Simulation summary

Calculations on CoGeNiSi [Pmm2] (+2.4% uniaxial strain along [001]) with PBEsol yield a lattice constant a of 2.940 Å, a lattice constant b of 3.331 Å, a lattice constant c of 4.868 Å, a density of 7.605 g/cm³, a mean distance to the nearest neighbour of 2.372 Å and a shortest distance from Co to its first shell of neighbours of 2.377 Å.
With PBEsol, we obtain for Co3Fe [Pmmm] (+1% uniaxial strain along [010]) a lattice constant a of 2.458 Å, a lattice constant b of 3.509 Å, a lattice constant c of 4.917 Å, a density of 9.109 g/cm³, a mean distance to the nearest neighbour of 2.437 Å and a shortest distance from Fe to its first shell of neighbours of 2.458 Å.